Calculated properties

SnLi6I8 [Fm-3m] by r²SCAN+rVV10 → NN Li–I separation 3.02 Å, NN Sn–I separation 3.13 Å
TiRu2Si [P4/mmm] by r2SCAN → NN Ru–Si separation 2.58 Å, NN Ru–Ti separation 2.58 Å
MnNaKCl4 [P2_1/m] by r²SCAN+U+rVV10 → NN Mn–Cl separation 2.33 Å, NN Na–Cl separation 2.79 Å, NN K–Cl separation 3.00 Å
RhCoMnTi [F-43m] by r2SCAN → NN Mn–Co separation 2.60 Å, NN Ti–Rh separation 2.60 Å
GaCu2Pt8 [C2/m] by r2SCAN → NN Pt–Cu separation 2.66 Å, NN Pt–Ga separation 2.68 Å
Ir5Sc [Cmmm] by r2SCAN → first-neighbor distance r(Ir–Ir) 2.69 Å, NN Sc–Ir separation 2.74 Å
Fe2Ca2C3 [C2/m] by r2SCAN → NN Fe–C separation 1.74 Å, NN Ca–C separation 2.49 Å
Zr7N8 [P-1] by r2SCAN → NN Zr–N separation 2.22 Å
ScNi4B [P6/mmm] by r2SCAN → NN Ni–B separation 1.99 Å, first-neighbor distance r(Ni–Ni) 2.41 Å, NN Sc–B separation 2.78 Å, NN Sc–Ni separation 2.78 Å
Np3NaCs4O12 [I4/mmm] by r²SCAN+U → NN Np–O separation 1.85 Å, NN Na–O separation 2.55 Å, NN Cs–O separation 3.13 Å
monazite-type anhydrous calcium sulfate [P2_1/c] by r2SCAN → NN S–O separation 1.47 Å, NN Ca–O separation 2.42 Å
TlLiCsCl3 [P2_1/m] by r²SCAN+rVV10 → NN Li–Cl separation 2.30 Å, NN Tl–Cl separation 2.95 Å, NN Cs–Cl separation 3.38 Å
Y3Mg2Ir2PtZn [Amm2] by r2SCAN → NN Mg–Pt separation 2.68 Å, NN Pt–Zn separation 2.68 Å, NN Ir–Zn separation 2.76 Å, NN Y–Ir separation 2.93 Å
C7H5NO5 [P-1] by r²SCAN+rVV10 → NN H–O separation 0.99 Å, NN C–H separation 1.08 Å, NN O–N separation 1.23 Å, NN C–O separation 1.24 Å, first-neighbor distance r(C–C) 1.37 Å
RhCoLiF6 [P4_2nm] by r²SCAN+U → NN Rh–F separation 1.98 Å, NN Li–F separation 2.00 Å, NN Co–F separation 2.01 Å
InAg4Ba5 [P4/mmm] by r2SCAN → NN Ba–Ag separation 3.53 Å, NN Ba–In separation 3.65 Å
WPrBa2O6 [C2/m] by r²SCAN+U → NN W–O separation 1.92 Å, NN Pr–O separation 2.36 Å, NN Ba–O separation 2.75 Å
Ga9Ru5Ca2 [I4/mmm] by r2SCAN → NN Ru–Ga separation 2.41 Å, NN Ca–Ga separation 2.96 Å
CdAuSr [Pnma] by r2SCAN → NN Au–Cd separation 2.90 Å, NN Sr–Au separation 3.24 Å
BiCa2K3O6 [C2/m] by r2SCAN → NN Bi–O separation 2.16 Å, NN Ca–O separation 2.39 Å, NN K–O separation 2.69 Å
ScHf3Pt12 [P4/mmm] by r2SCAN → NN Hf–Pt separation 2.79 Å, first-neighbor distance r(Pt–Pt) 2.82 Å, NN Sc–Pt separation 2.83 Å
CdGdRbTe3 [Cmcm] by r²SCAN+rVV10 → NN Cd–Te separation 2.79 Å, NN Gd–Te separation 3.13 Å, NN Rb–Te separation 3.66 Å
AlHgAgF6 [P-31c] by r2SCAN → NN Al–F separation 1.81 Å, NN Hg–F separation 2.31 Å, NN Ag–F separation 2.47 Å
Cs5Tc2N6 [C2/c] by r²SCAN+rVV10 → NN Tc–N separation 1.75 Å, NN Cs–N separation 2.99 Å